Task: estimate the r2SCAN+rVV10 result for the (121) tetragonal AgZn<sub>2</sub>AlSe<sub>4</sub> surface (I-4, #82).
Answer: E<sub>surf</sub> 0.64 J/m^2

Q: What does DFT-r2SCAN give for the (211) B2 ScAl surface (Pm-3m, #221)?
A: The E<sub>surf</sub> is 1.50 J/m^2.

Q: What does DFT-r2SCAN give for the (221) cubic Mn<sub>3</sub>Si surface (Pm-3n, #223)?
A: The E<sub>surf</sub> is 1.48 J/m^2.

Task: estimate the DFT-r2SCAN result for the (10-11) surface of BaCa2O3 (P-3m1).
Answer: E<sub>surf</sub> 0.64 J/m^2

Task: estimate the DFT-r2SCAN result for the (100) surface of bcc Fe (Im-3m).
Answer: E<sub>surf</sub> 2.35 J/m^2
Experiment gives Fe (δ, Im-3m) a mean surface energy of 2.08 J/m² (at the melting point).

Q: What does DFT-r2SCAN give for the (010) monoclinic Ag<sub>3</sub>SnTe<sub>3</sub> surface (P2<sub>1</sub>/c, #14)?
A: The E<sub>surf</sub> is 0.14 J/m^2.

Task: estimate the r2SCAN+rVV10 result for the (010) orthorhombic Gd<sub>2</sub>ReC<sub>2</sub> surface (Pnma, #62).
Answer: E<sub>surf</sub> 1.58 J/m^2

Task: estimate the DFT-r2SCAN result for the (001) surface of Al11S16 (P-4m2).
Answer: E<sub>surf</sub> 0.34 J/m^2

Task: estimate the DFT-r2SCAN result for the (001) tetragonal Ag<sub>2</sub>HgGeSe<sub>4</sub> surface (I-42m, #121).
Answer: E<sub>surf</sub> 0.22 J/m^2

Task: estimate the r2SCAN+rVV10 result for the (10-11) surface of Sc5SbTe4 (R-3m).
Answer: E<sub>surf</sub> 0.94 J/m^2

Task: estimate the DFT-r2SCAN result for the (100) rock-salt YS surface.
Answer: E<sub>surf</sub> 0.65 J/m^2

Q: What does DFT-r2SCAN give for the (103) tetragonal CaNi<sub>2</sub>Ge<sub>2</sub> surface (I4/mmm, #139) (non-spin-polarized)?
A: The E<sub>surf</sub> is 1.05 J/m^2.